Simulation summary

With HSE06, we obtain for the orthorhombic Pt3Fe2 (100) surface (Fdd2) (film 6.9 angstroms in thickness) a WF of 5.08 eV.
With PBEsol, we obtain for the orthorhombic Zn3Ag4Zr2 (001) surface (Fmmm) (film 13.4 angstroms in thickness) a WF of 4.65 eV.
With HSE12s, we obtain for the orthorhombic AuCaSr2 (010) surface (Pnma) (film 15.5 angstroms in thickness) a WF of 2.56 eV.
Calculations on the monoclinic In2Ag8Mg (110) surface (C2/m) (film 8.1 angstroms in thickness) with LDA yield a WF of 4.20 eV.
Calculations on the rhombohedral Co8V5 (10-11) surface (R-3m) (film 3.9 angstroms in thickness) with PBEsol yield a WF of 4.61 eV.
Calculations on the (100) surface of NbNi2Si2 (I4/mmm) (5.4 Å film) with HSE06 yield a WF of 4.79 eV.
Calculations on the orthorhombic NiRh4 (001) surface (Immm) (film 6.6 angstroms in thickness) with PBEsol yield a WF of 4.84 eV.
Calculations on the (110) surface of La2InGa (P4/mmm) (8.0 Å film) with HSE06 yield a WF of 3.40 eV.
Calculations on the rhombohedral CuNiF6 (11-20) surface (R-3) (film 9.7 angstroms in thickness) with PBEsol yield a WF of 8.86 eV.
Calculations on the tetragonal Ga2Y4N (001) surface (I4/mmm) (film 7.4 angstroms in thickness) with r²SCAN+D3(BJ)+SOC yield a WF of 2.83 eV.
Calculations on a 2D slab of stage-2 LiC12 (N = 2 layers) with rev-vdW-DF2 (remark: doubtful) yield a WF of 3.54 eV.
Calculations on the monoclinic Cu5Mg (100) surface (C2/m) (film 11.6 angstroms in thickness) with PBEsol yield a WF of 4.44 eV.